Q: What does r2SCAN give for the (110) face of Ag3Cu2 in I4/mmm (4.0 Å thick film)?
A: The calculated electronic band gap is 0.00 eV.

Q: What does HSE06 give for Y2TeSe2 in C2/m?
A: The calculated electronic band gap is 1.34 eV.

Task: estimate the HISS result for the (010) surface of Li2TlCl3 in Immm (10.2 Å film).
Answer: calculated electronic band gap 5.34 eV

Q: What does rev-vdW-DF2 give for the (110) face of PdAuIn2 in Fm-3m (4.7 Å thick film)?
A: The calculated electronic band gap is 0.00 eV.

Q: What does r2SCAN give for Na2SiN2 in C2/m?
A: The calculated electronic band gap is 0.45 eV.

Task: estimate the HSE06 result for a (101)-cut slab of Ca2ScPd3 (~10 Å thick, indexed on the ordered crystal's axes, outermost Ca replaced by Li).
Answer: calculated electronic band gap 0.00 eV

Q: What does HSE12s give for a (110) film of ZrO2 (about 7 Å thick)?
A: The calculated electronic band gap is 5.43 eV.

Q: What does r2SCAN+D3(BJ) give for WMo2S5Te in Cm?
A: The calculated electronic band gap is 0.97 eV.

Q: What does PBEsol give for the (010) surface of Ca3In3Sn2 in Cmcm (11.6 Å film)?
A: The calculated electronic band gap is 0.00 eV.

Task: estimate the LDA result for Ta4Ti2SnPb in C2.
Answer: calculated electronic band gap 0.00 eV

Task: estimate the HSE06 result for the (001) face of ScNi4As2 in P42/mnm (5.6 Å thick film).
Answer: calculated electronic band gap 0.00 eV

Q: What does HSE06 give for the (010) face of La5CoAu2 in Pbam (6.2 Å thick film)?
A: The calculated electronic band gap is 0.00 eV.

Task: estimate the HSE06 result for Hf4AuC2P in P-6m2.
Answer: calculated electronic band gap 0.00 eV

Task: estimate the LDA result for ordered Ba0.5Sr0.5PdPb3 in Amm2.
Answer: calculated electronic band gap 0.00 eV

Task: estimate the r2SCAN result for TiPdZnAl in F-43m.
Answer: calculated electronic band gap 0.00 eV

Task: estimate the HSE06 result for the (001) face of VTaO4 in P21/c (5.0 Å thick film).
Answer: calculated electronic band gap 2.59 eV